DFT results

GGA-PBEsol gives L21 InTiAu2 a bulk modulus B of 145 GPa.

r2SCAN+U gives BaV10O17 (C2/c) a bulk modulus B of 176 GPa.

r²SCAN predicts that CaTlCsO3 (C2/c, No. 15) has a bulk modulus B of 74 GPa.

r²SCAN predicts that CuYSb2 (P4/nmm, No. 129) has a bulk modulus B of 76 GPa.